Computed values

At the r²SCAN level, neutral Mn_Cu (next to 8 Al and 6 Cu) in intermetallic MnCu3Al4 (P4/mmm, No. 123) (32-atom cell, μi = μi(pure element)) shows a formation energy of -0.5 eV.
According to HSE06, a neutral K vacancy in CsKO2 (C2/c) (32-atom cell, from the pure elements) (remark: doubtful: it includes the strain energy of another functional's geometry) has a formation energy of 2.1 eV.
According to r²SCAN, a neutral N interstitial in Au8CuGe2 (C2/m) (33-atom cell, from the pure elements) (remark: doubtful: the cell, or its vacuum, may be too small for this result) has a formation energy of 2.0 eV.
At the PBEsol level, rubidium thallium indium chloride (RbTlIn2Cl4) (P2/m, No. 10) shows a ΘD (elastic) of 134.0 K.
At the PBEsol level, intermetallic NbNiAl2 (P4/mmm, No. 123) shows a D(E) averaged from about 0.2 eV below to about 0.2 eV above EF of 0.453 states/eV per atom, a mean Fermi velocity ⟨vF⟩ of 4.276 10⁵ m/s, a GH of 82.08 GPa, a VRH-averaged elastic modulus E of 210.9 GPa, an elastic stiffness coefficient c11 of 270.8 GPa and an elastic stiffness coefficient c12 of 98.15 GPa.
According to r2SCAN+SOC, the (010) surface of barium scandium gold selenide (BaScAuSe3) (P21/m, No. 11) (8.1 Å thick film) (remark: doubtful: it includes the strain energy of another functional's geometry) has a surface formation energy of 0.5 J m⁻².
At the r2SCAN+rVV10 level, Co_Ge in α-cristobalite GeO2 (1 of 8 replaced) shows a net μ_spin per cell of 5 Bohr magnetons and a maximum local spin moment of 3.138 Bohr magnetons.
At the MACE-MPA-0 (machine-learned potential) level, Sr2Ni3RuGe4 (C222) shows a GH of 36.42 GPa, a VRH-averaged elastic modulus E of 91.76 GPa, a max. Γ phonon freq. (computed cell) of 229.6 1/cm, a Voigt-Reuss-Hill Poisson ratio ν_VRH of 0.260, a polycrystalline longitudinal sound velocity of 4.120 km/s and a speed of sound (shear waves, polycrystal) of 2.346 km/s.
According to HSE06, neutral V_Al in HAlSO5 (C2/c, No. 15) (32-atom cell, μi = μi(pure element)) (remark: doubtful: it includes the strain energy of another functional's geometry) has a formation energy of 14.7 eV.
At the v2-sregTM level, Mg substituting for Ti in C54 TiSi2 (Fddd) (25% Mg) (remark: doubtful: the average over energy may be far from the value at the Fermi level itself, and can even change the other way) shows a D(E) averaged from about 0.4 eV below to about 0.4 eV above EF of 0.360 states/eV per atom.
At the r²SCAN level, CuAuGe4P4 (P2/c, No. 13) shows a mean bond length at the Cu site for 2-fold coordination of 2.293 angstrom.
According to HSE06, K2CaSn2S4 (C2/m) has an a-axis length of 16.25 angstrom, a b lattice parameter of 4.062 angstrom and a lattice parameter c of 10.70 angstrom.
According to r2SCAN+SOC, the (101) surface of V4Ru4Ir5 (I4/m) (10.5 Å film) (remark: doubtful: it includes the strain energy of another functional's geometry) has a surface formation energy of 3.2 J m⁻².
At the HSE06 level, neutral Cl_Au in francium gold chloride (Fr4AuCl3) (Cmmm, No. 65) (32 atoms per supercell) shows a calculated largest eigenvalue gap in the neighborhood of the Fermi level of 3.849 eV and a calculated occupied-unoccupied gap of 3.849 eV.
At the OFR2 level, neutral V_Mn in francium manganese chloride (Fr2MnCl4) (I4/mmm, No. 139) (28 atoms per supercell) shows a net μ_spin per cell of 3.001 Bohr magnetons and a maximum local spin moment of 4.420 Bohr magnetons.
According to r2SCAN+SOC, the (10-11) surface of ScHf2Zr4 (R-3m) (8.2 Å film) has a D(E) averaged from about 0.2 eV below to about 0.2 eV above EF of 1.432 states/eV per atom.